Simulation summary

Task: estimate the HSE06 result for Cs3OCl (space group Pnma, orthorhombic).
Answer: calculated bandgap 2.9 eV

Q: What does r2SCAN give for the (110) surface of polarite (PdBi)?
A: The specific surface energy is 0.6 J m⁻².